DFT results

single NbOCl2 sheet adopting the NbOI2 crystal structure, at +4% strain along the metal-oxygen chain axis with the other axis held, uniform polarization reversal at fixed lattice, s is the path length over all atoms; r2SCAN+rVV10 (remark: not checked against measurements); polar displacement of the metals along the metal-oxygen chain axis at s = 0.08 Å 0.23 Å; polar displacement of the metals along the metal-oxygen chain axis at s = 0.18 Å 0.18 Å; polar displacement of the metals along the metal-oxygen chain axis at s = 0.27 Å 0.12 Å; polar displacement of the metals along the metal-oxygen chain axis at s = 0.41 Å 0.02 Å; polar displacement of the metals along the metal-oxygen chain axis at s = 0.51 Å 0.00 Å